DFT results

Ir2SbAsSe2 (P21), -0.75% uniaxial strain along [001] | DFT (r2SCAN) | energy relative to the unstrained cell 0.965 meV/atom | uniaxial stress, positive in tension -2.195 GPa
trigonal Sn2S3Te (P-3m1), +1% biaxial strain in the (0001) plane, other dimensions held | SevenNet-0+D3(BJ) (machine-learned potential) | energy relative to the unstrained cell 1.982 meV/atom | mean in-plane stress, positive in tension 1.285 GPa
NaBaSF (P4/nmm), +3.6% uniaxial strain along [001] | DFT-PBEsol | energy relative to the unstrained cell 3.934 meV/atom | uniaxial stress, positive in tension 1.658 GPa
rhombohedral MgCdO2 (R-3m), +0.8% biaxial strain in the (0001) plane | PBEsol+D3(BJ) | energy relative to the unstrained cell 1.104 meV/atom | mean in-plane stress, positive in tension 2.201 GPa
beta-silver aluminate, -3.6% biaxial strain in the (001) plane, other dimensions held | DFT (r2SCAN) | energy relative to the unstrained cell 27.87 meV/atom | mean in-plane stress, positive in tension -10.42 GPa
monoclinic BaHBrCl (Pm), -1% biaxial strain in the (001) plane | WC | energy relative to the unstrained cell 0.744 meV/atom | mean in-plane stress, positive in tension -0.411 GPa
rock-salt CdS (Fm-3m), -0.5% biaxial strain in the (110) plane | MACE-MPA-0 (machine-learned potential) | energy relative to the unstrained cell 0.380 meV/atom | mean in-plane stress, positive in tension -0.586 GPa
orthorhombic PdP2O6 (Pmna), -1.5% uniaxial strain along [100] | MACE-MPA-0 (machine-learned potential) | energy relative to the unstrained cell 0.979 meV/atom | uniaxial stress, positive in tension -1.349 GPa
orthorhombic B3As2Sb (Imm2), -1.5% uniaxial strain along [010] | DFT (r2SCAN) | energy relative to the unstrained cell 3.138 meV/atom | uniaxial stress, positive in tension -4.434 GPa
wurtzite-derived Zn3MoN4, -2% biaxial strain in the (001) plane | vdW-DF-cx | energy relative to the unstrained cell 8.273 meV/atom | mean in-plane stress, positive in tension -5.338 GPa
perovskite lanthanum scandate, +1.6% biaxial strain in the (001) plane, other dimensions held | SevenNet-0 (machine-learned potential) | energy relative to the unstrained cell 6.994 meV/atom | mean in-plane stress, positive in tension 4.972 GPa
monoclinic CsRb2Ir3S6 (Cm), +2% biaxial strain in the (001) plane, other dimensions held | DFT-PBEsol | energy relative to the unstrained cell 11.15 meV/atom | mean in-plane stress, positive in tension 4.063 GPa
Sc3AlN4 (C2/m), +1.5% biaxial strain in the (001) plane | vdW-DF2 | energy relative to the unstrained cell 5.619 meV/atom | mean in-plane stress, positive in tension 5.301 GPa
KNaCu2Se2 (P-3m1), -3% biaxial strain in the (0001) plane | DFT-PBEsol | energy relative to the unstrained cell 21.50 meV/atom | mean in-plane stress, positive in tension -5.689 GPa
monoclinic In2GaAlP4 (Cm), -2.4% biaxial strain in the (100) plane | GFN1-xTB (tight binding) | energy relative to the unstrained cell 12.21 meV/atom | mean in-plane stress, positive in tension -3.514 GPa
monoclinic Mg4STe3 (Cm), -1% biaxial strain in the (001) plane | PET-OMAD-S (machine-learned potential) | energy relative to the unstrained cell 0.845 meV/atom | mean in-plane stress, positive in tension -0.450 GPa